We ran transition-state theory on r2SCAN+rVV10 on a single Cu adatom at an A step (with a square microfacet), with Si in every second site of its edge, of Cu(111) (remark: this method missed its lab check on barriers; the added element's arrangement is assumed) and found that its rate constant k(25 °C) per path for descent of the step by hopping is 1.1e+07 s⁻¹, its rate constant k(100 °C) per path for descent of the step by hopping is 1.3e+08 s⁻¹, its rate constant k(250 °C) per path for descent of the step by hopping is 2.1e+09 s⁻¹ and its rate constant k(400 °C) per path for descent of the step by hopping is 9.7e+09 s⁻¹.